{"compound": "Si: the Si(001) surface with 1 Ge and 3 O added, and 1 Si removed, structure 4cc4ef", "method": "PBEsol", "energy from the start [eV]": -0.40}